Calculated properties

alpha-N4Si3, interstitial palladium atom (Pd_i) / DD-RSH-CAM / nearest-neighbor Pd-N distance (charge state +2) 2.32 Å / nearest-neighbor Pd-N distance (charge state +1) 2.23 Å / nearest-neighbor Pd-N distance (charge state 0) 2.32 Å / nearest-neighbor Pd-Si distance (charge state -2) 2.34 Å / nearest-neighbor Pd-Si distance (charge state -4) 2.35 Å
sinoite (N2OSi2), interstitial palladium atom (Pd_i) / DFT-HSE06 / nearest-neighbor Pd-N distance (charge state +2) 2.07 Å / nearest-neighbor Pd-N distance (charge state +1) 2.27 Å / nearest-neighbor Pd-N distance (charge state 0) 2.45 Å / nearest-neighbor Pd-Si distance (charge state -2) 2.28 Å
wurtzite AlN (P63mc), interstitial Pd / DD-RSH-CAM / nearest-neighbor Pd-N distance (charge state +4) 2.04 Å / nearest-neighbor Pd-N distance (charge state +3) 2.12 Å / nearest-neighbor Pd-N distance (charge state +2) 2.09 Å / nearest-neighbor Pd-N distance (charge state +1) 2.12 Å / nearest-neighbor Pd-N distance (charge state 0) 2.04 Å / nearest-neighbor Pd-N distance (charge state -2) 2.01 Å